First-principles data

PET-OMAD-S (machine-learned potential) gives monoclinic ZnPb3Sn2Te6 (space group C2/m) a Hill shear modulus of 20.36 GPa, a VRH-averaged elastic modulus E of 52.83 GPa, a ν (Hill average) of 0.297, a longitudinal sound speed in the polycrystalline material of 3.044 km s⁻¹, a polycrystalline transverse sound velocity of 1.635 km s⁻¹ and a Debye temperature from elastic constants of 173.6 K. DFT-PBEsol predicts that InB3AsPSb2 (space group P1) (remark: doubtful: the gap is so narrow that the bands may be crossed or inverted) has a theoretical E_gap of 0.08 eV. HISS predicts that tetragonal SrCuGe3 (space group I4mm) (on the lattice of SrPtGe3) has a theoretical E_gap of 0.00 eV. DFT-PBEsol gives orthorhombic NaLi5TePo2 (space group Imm2) a V/N of 25.4 Å3/atom. DFT (r2SCAN) predicts that hexagonal BaCdGe (space group P63/mmc) (on the lattice of BaAuGe) has a product of resistivity and electron mean free path along the c direction of 94.20 10⁻¹⁶ Ω m². DFT (r2SCAN) gives rhombohedral Pb4MgS5 (space group R-3m) (at 2 GPa) a lowest optical-branch frequency at the BZ center (negative for an imaginary mode) of 35.25 cm⁻¹. DFT-PBEsol predicts that wurtzite-stannite Cu2CdSiSe4 (+1% uniaxial strain along [100]) has a V/N of 22.0 Å3/atom. DFT (LDA) predicts that triclinic Hf2Ti2Se3S5 (space group P1) (remark: doubtful: the gap is so narrow that the bands may be crossed or inverted) has a theoretical E_gap of 0.02 eV. hybrid DFT (HSE06) gives cubic VInF3 (space group Pm-3m) (-3% biaxial strain in the (111) plane, other dimensions held) a theoretical E_gap of 2.20 eV. PBEsol+SOC predicts that tetragonal Ta2Si (space group I4/mcm) has a density of states within about 0.2 eV of the Fermi energy of 0.442 states/eV per atom. MACE-MPA-0 (machine-learned potential) gives orthorhombic InB3P2As2 (space group Amm2) (remark: without LO-TO splitting) a highest Γ-point phonon frequency of 574 cm⁻¹. DFT (r2SCAN) gives TaSi4C5 (space group P3m1) a ρ_calc of 5.280 g/cc, a ⟨dNN⟩ of 1.913 angstrom, an a-axis lattice constant of 3.128 angstrom, a unit-cell edge length c of 13.11 angstrom and an average nearest-neighbor distance at the 4-coordinate Ta site of 2.066 angstrom.